Calculated properties

transition-state theory on r2SCAN+rVV10 (no better than guessing on published processes) gives the initial uptake of RuO4 after the inhibitor butanethiol (100 Pa; a layer with a one-molecule gap in each cell wherever it stays) on clean Cu(111) vs. methylated amorphous SiO2 as a proxy for SiOCH, with Si-CH3 and OH densities of 2.8 and 1.4 nm⁻² (precursor at 10 Pa) (remark: this method missed its lab check on sticking probabilities; first steps on ideal surfaces, not a film's selectivity; one patch of a glass that a learned potential made; the slab may have a lower form; this approach missed its lab check on selectivity; uptake on Cu(111) may be too high; uptake on SiOCH may be too low) a log10 of the relative uptake rate on Cu(111) versus SiOCH at 150 °C of 13.2 and a log10 of the relative uptake rate on Cu(111) versus SiOCH at 250 °C of 11.5.